Computed values

Crystal	Space group	System	Method	Remark	Result
Pd$_{3}$PtSi$_{8}$Ti$_{4}$	Pm	+3.6% shear strain between [010] and [001]	DFT (PBE)	-	near-Fermi-level density of states (DOS, window half-width ≈ 0.4 eV) 0.489 states/eV per atom; E(ε) − E(0) 3.585 meV per atom; stress in shear 2.127 GPa
ZrWN2	P-6	-1.5% biaxial strain in the (10-10) plane	DFT (PBE)	-	near-Fermi-level density of states (DOS, window half-width ≈ 0.4 eV) 0.158 states/eV per atom; E(ε) − E(0) 9.428 meV per atom; direction-averaged in-plane stress σ$_{ip}$ (positive for tension) -8.472 GPa
Ni$_{3}$Ru$_{2}$Zn	P4/mmm	-	MS2	-	near-Fermi-level density of states (DOS, window half-width ≈ 0.4 eV) 0.953 states/eV per atom
HfSe$_{8}$Sn$_{3}$	P$\bar{4}$m2	-	PBE+D3(BJ)	doubtful: the average over energy may be far from the value at the Fermi level itself, and can even change the other way	near-Fermi-level density of states (DOS, window half-width ≈ 0.4 eV) 0.255 states/eV per atom
CrO$_{4}$Rh$_{2}$	Fd$\bar{3}$m	-	DFT-LDA	doubtful	near-Fermi-level density of states (DOS, window half-width ≈ 0.4 eV) 0.847 states/eV per atom
ordered Zr$_{0.5}$Ti$_{0.5}$TaIr$_{2}$Si$_{2}$	Pm	-	DFT-LDA	-	near-Fermi-level density of states (DOS, window half-width ≈ 0.4 eV) 0.514 states/eV per atom
Al$_{2}$CuRu	Cmmm	-1.5% biaxial strain in the (100) plane	DFT (PBE)	-	near-Fermi-level density of states (DOS, window half-width ≈ 0.4 eV) 0.304 states/eV per atom
WMoN2	P63/mmc	-	DFT-LDA	-	near-Fermi-level density of states (DOS, window half-width ≈ 0.4 eV) 0.377 states/eV per atom; energy relative to the P3m1 ordering with 12% unlike pairs 34.55 meV per atom
MoS$_{8}$SnTi$_{2}$	C2/m	+5.4% shear strain between [010] and [100]	DFT (PBEsol)	-	near-Fermi-level density of states (DOS, window half-width ≈ 0.4 eV) 0.407 states/eV per atom; E(ε) − E(0) 6.547 meV per atom; stress in shear 1.892 GPa
Al$_{7}$Nb$_{3}$Ru$_{2}$	Fmmm	-1% biaxial strain in the (100) plane	LDA+SOC	-	near-Fermi-level density of states (DOS, window half-width ≈ 0.4 eV) 0.703 states/eV per atom
Ge$_{3}$PbSe$_{8}$	Cmmm	on the lattice of PbSn3Se8	DFT (PBEsol)	-	near-Fermi-level density of states (DOS, window half-width ≈ 0.4 eV) 0.850 states/eV per atom
Mo3ReS8	Imm2	at 2 GPa	DFT (PBE)	-	near-Fermi-level density of states (DOS, window half-width ≈ 0.4 eV) 0.240 states/eV per atom
Ti2CN	Cmmm	+1.5% shear strain between [100] and [010]	DFT-LDA	-	near-Fermi-level density of states (DOS, window half-width ≈ 0.4 eV) 0.308 states/eV per atom
Mo$_{2}$NbS$_{8}$W	Imm2	-0.5% biaxial strain in the (010) plane	PBE+D3(BJ)	-	near-Fermi-level density of states (DOS, window half-width ≈ 0.4 eV) 0.231 states/eV per atom; E(ε) − E(0) 0.759 meV per atom; direction-averaged in-plane stress σ$_{ip}$ (positive for tension) -1.402 GPa
FeNi$_{2}$O$_{4}$	Fd$\bar{3}$m	-	DFT (PBEsol)	doubtful	near-Fermi-level density of states (DOS, window half-width ≈ 0.4 eV) 0.815 states/eV per atom
NaO$_{5}$PV	C2/c	spins alternating (001) planes	AM05	-	near-Fermi-level density of states (DOS, window half-width ≈ 0.4 eV) 0.346 states/eV per atom; highest spin magnetic moment among all atomic sites 0.689 μ_B; total energy referenced to the ferromagnetically initialised calculation 103.1 meV per V atom
ordered Co$_{2}$Si$_{0.25}$Ge$_{0.75}$	P$\bar{6}$m2	at 2.5 GPa	WC	-	near-Fermi-level density of states (DOS, window half-width ≈ 0.4 eV) 1.238 states/eV per atom
ordered Mo$_{5}$Ge$_{1.5}$Si$_{1.5}$	Fmm2	-	SCAN	-	near-Fermi-level density of states (DOS, window half-width ≈ 0.4 eV) 0.582 states/eV per atom
ordered NbAs$_{0.5}$P$_{0.5}$	Cm	-1.6% uniaxial strain along [100]	DFT (PBE)	-	near-Fermi-level density of states (DOS, window half-width ≈ 0.4 eV) 0.276 states/eV per atom; E(ε) − E(0) 2.621 meV per atom; uniaxial normal stress (compression negative) -3.044 GPa
Pb2SnSe3	Pmmm	at 4.5 GPa	DFT (PBE)	-	near-Fermi-level density of states (DOS, window half-width ≈ 0.4 eV) 0.390 states/eV per atom
In$_{8}$IrLa$_{2}$	P4/mmm	+3.6% biaxial strain in the (001) plane, other dimensions held	r2SCAN meta-GGA	-	near-Fermi-level density of states (DOS, window half-width ≈ 0.4 eV) 0.424 states/eV per atom; E(ε) − E(0) 29.81 meV per atom; direction-averaged in-plane stress σ$_{ip}$ (positive for tension) 4.795 GPa
AlHf$_{4}$N$_{3}$	P6$_{3}$/mmc	-	PW91	-	near-Fermi-level density of states (DOS, window half-width ≈ 0.4 eV) 0.240 states/eV per atom
Ta3Mo3C4Si2	P-3m1	-	DFT (PBE)	-	near-Fermi-level density of states (DOS, window half-width ≈ 0.4 eV) 0.540 states/eV per atom
Hf$_{5}$N$_{6}$Nb	P$\bar{3}$m1	-	DFT-LDA	-	near-Fermi-level density of states (DOS, window half-width ≈ 0.4 eV) 0.308 states/eV per atom
MoNbSe$_{8}$W$_{2}$	Pmm2	+2% uniaxial strain along [001], other dimensions held	DFT (PBE)	doubtful: the average over energy may be far from the value at the Fermi level itself, and can even change the other way	near-Fermi-level density of states (DOS, window half-width ≈ 0.4 eV) 0.267 states/eV per atom
MnO$_{4}$W	Cmmm	no spin	r2SCAN meta-GGA	-	near-Fermi-level density of states (DOS, window half-width ≈ 0.4 eV) 0.758 states/eV per atom
Co$_{2}$HfSc	Pm$\bar{3}$m	-	DFT (PBEsol)	-	near-Fermi-level density of states (DOS, window half-width ≈ 0.4 eV) 0.679 states/eV per atom; spin polarisation near the Fermi level 8.29 %; highest spin magnetic moment among all atomic sites 0.538 μ_B
N$_{8}$Nb$_{3}$Ti$_{4}$Zr	R3m	at 20 GPa	optB88-vdW	-	near-Fermi-level density of states (DOS, window half-width ≈ 0.4 eV) 0.390 states/eV per atom
Al$_{3}$BiLa$_{2}$S$_{9}$	Cmmm	at 6 GPa	DFT (PBE)	-	near-Fermi-level density of states (DOS, window half-width ≈ 0.4 eV) 0.109 states/eV per atom
MoN$_{6}$Nb$_{5}$	P$\bar{6}$m2	-1% biaxial strain in the (0001) plane	DFT-LDA	-	near-Fermi-level density of states (DOS, window half-width ≈ 0.4 eV) 0.276 states/eV per atom; E(ε) − E(0) 5.149 meV per atom; direction-averaged in-plane stress σ$_{ip}$ (positive for tension) -7.931 GPa
C$_{5}$GeSi$_{5}$Sn	P3m1	-2.4% biaxial strain in the (0001) plane	GFN1-xTB (tight binding)	-	near-Fermi-level density of states (DOS, window half-width ≈ 0.4 eV) 0.235 states/eV per atom
Al6PAs3Sb2	P3m1	-	r2SCAN meta-GGA	-	near-Fermi-level density of states (DOS, window half-width ≈ 0.4 eV) 0.279 states/eV per atom